compound & system & theory & remark & height z (z = 0 at the top heavy atom of the adsorbate-free surface) [Å] \\
\hline
bare monoclinic ZrO2(-111) & O atom (bonded to C, and to Zr of the surface; O-C 1.17 Å, O-surface Zr 2.43 Å; one of 2 alike) of intact adsorbed W(CO)6, coverage 0.75 per nm² & r2SCAN+rVV10 & - & 1.3 \\
bare GaAs(110) & F atom (bonded to Ga of the surface; F-surface Ga 1.76 Å) of reacted NF3 (split into FN (on As and Ga) and 2 × F (on Ga)), coverage 0.74 per nm² & r2SCAN+rVV10 & other products may be lower & 1.1 \\